Simulation summary

Crystal, Case, Theory, Remark, "log10 of the net rate per site in s⁻¹ at 150 °C, ignoring competing reactions", "log10 of the net rate per site in s⁻¹ at 250 °C, ignoring competing reactions", "log10 of the net rate per site in s⁻¹ at 350 °C, ignoring competing reactions"
amorphous SiO2 with 4.1 OH per nm², "reaction O-H* + HfCp2Me2 → O-Hf(C5H5)2Me* + CH4 (HfCp2Me2 = bis(cyclopentadienyl)dimethylhafnium) at a full inhibitor layer of butylphosphonic acid (bound by BuPO3H2 + OH* → PC4H10O3* + H2O; 3.4 per nm²), 1.45 nm² cell, gas at 10 Pa", transition-state theory on optB88-vdW//r2SCAN+rVV10, "not checked against measurements; from a constrained structure, not a true saddle; one patch of a glass that a learned potential made; the final products' energy is unknown; the slab has a lower form; with estimated vibrations", -30.1, -24.7, -21.1